Computed values

[DD-PBE0 on HSE06 geometries] ZnO (zinc oxide), (Ag_{Zn}–Ga_{Zn}) defect complex, q = +1, S = 1/2, approximately C1 symmetry: integrated spin density summed over all Ag sites = 0.44 electrons, integrated spin density summed over all Ga sites = 0.00 electrons, integrated spin density summed over all O sites = 0.55 electrons, integrated spin density summed over all Zn sites = 0.02 electrons